First-principles data

## VReF6 (space group R-3)
PBE results
crystal density: 4.83 g/cm^3
E_hull (compound itself excluded from the hull): 153 meV atom⁻¹
cohesive energy: 4.77 eV per atom

## LuNaSiO₄ (space group Pnma)
HSE06 results
magnetization M: 0.0 μB per atom

## Cs3Mn2O8 (space group R-3m)
r²SCAN results
remark: the magnetic order is undecided
site magnetic moment (max.): 0.40 μB
magnetisation μ_0M: 0.05 T
magnitude of the spin polarisation P at the Fermi energy: 100 %
ferromagnetic stabilization energy relative to the lowest competing magnetic order: 4 meV per magnetic atom

## Lu₃LaS₄ (space group I4/mmm)
r²SCAN results
crystal density: 7.85 g/cm^3
E_hull (compound itself excluded from the hull): 80 meV atom⁻¹
cohesive energy: 5.68 eV per atom
electronic density of states at the Fermi level N(E_F): 0.44 per eV per atom

## NiMg (space group P4/mmm)
PBE results
V/N: 14 Å^3/atom

## Ga₂CuAsTe₂ (space group I-4m2)
HSE06 results
V/N: 26 Å^3/atom

## Fe2RhCl6 (space group Pnnm)
r2SCAN+rVV10 results
site magnetic moment (max.): 3.47 μB
magnetisation μ_0M: 0.00 T
ferromagnetic stabilization energy relative to the lowest competing magnetic order: -15 meV per magnetic atom

## Ru₅Pa₂B₄ (space group Fmmm)
r²SCAN results
magnetization M: 0.0 μB per atom